Calculated properties

With r²SCAN, we obtain for Li8HfO6 in R-3 a calculated Eg^dir of 6.33 eV and a calculated Eg^SOC of 6.01 eV.